DFT results

initially clean Si(100)-p(2×2) (asymmetric dimers) with 5.1 Cl/nm² added, recoil ejection of SiCl from the surface, kick along the outward normal to the group SiCl as a whole, which has 3 Si-Si bonds to the surface and whose Si lies 1.94 Å below the highest atom, 1.18 nm² cell at 0 K, one trajectory after a recoil of 9.406 eV by r²SCAN molecular dynamics → outward z-displacement of SiCl at time 117.52 fs 3.51 Å, outward z-displacement of SiCl at time 151.04 fs 4.02 Å